Calculated properties

Q: What does DFT-LDA give for the neutral V(Ga) defect (site 4 of 4) in In2Ga2Se3Te in Pm (relative to the pure elements, supercell of 32 atoms)?
A: The E_form is 1.66 eV.

Q: What does HSE give for the neutral V(Al) defect in La3Ga3Al in P-1 (relative to the pure elements, supercell of 28 atoms) (remark: doubtful: it includes the strain energy of another functional's geometry)?
A: The E_form is 1.76 eV.

Task: estimate the PET-OMAD-S (machine-learned potential) result for the neutral V(Ga) defect (site 2 of 3) in InGa3PAs3 in R3m (relative to the pure elements, supercell of 32 atoms).
Answer: E_form 3.60 eV

Task: estimate the r²SCAN result for the neutral Au(i) defect in Au3Al2 in R-3m (35-atom host supercell, Au-rich regime).
Answer: E_form 1.41 eV

Task: estimate the r²SCAN+D4 result for a neutral Al interstitial in InGa5Al2N8 in P-4m2 (32-atom cell, from the pure elements).
Answer: E_form 6.14 eV

Task: estimate the PET-OMat-S (machine-learned potential) result for the neutral V(Fe) defect in FeNi3S4 in P-43m (relative to the pure elements, supercell of 32 atoms).
Answer: E_form 1.71 eV

Q: What does DFT-LDA give for the neutral Ti(V) defect (site 1 of 2) in TiV5Sb2 in P-4m2 (relative to the pure elements, supercell of 32 atoms) (remark: doubtful: it includes the strain energy of another functional's geometry)?
A: The E_form is -0.32 eV.

Task: estimate the revTPSS result for the neutral Se(Sn) defect in SnPt2S4Se2 in P3m1 (relative to the pure elements, supercell of 36 atoms) (remark: doubtful: it includes the strain energy of another functional's geometry).
Answer: E_form 2.04 eV

Q: What does r²SCAN give for a neutral Nb interstitial in Nb2F5 in Im-3m (42-atom cell, Nb-rich)?
A: The E_form is 2.29 eV.

Task: estimate the OFR2 result for the neutral Mg(Sc) defect in MgY2Sc in P4mm (relative to the pure elements, supercell of 32 atoms) (remark: doubtful: it includes the strain energy of another functional's geometry).
Answer: E_form -0.03 eV

Task: estimate the HSE result for the neutral V(Sb) defect in BaZnBiSb in C2/m (relative to the pure elements, supercell of 32 atoms) (remark: doubtful: it includes the strain energy of another functional's geometry).
Answer: E_form 2.31 eV

Task: estimate the GGA-PBEsol result for the neutral V(Li) defect (site 1 of 2) in Li2AgInCl6 in R3 (relative to the pure elements, supercell of 30 atoms).
Answer: E_form 3.87 eV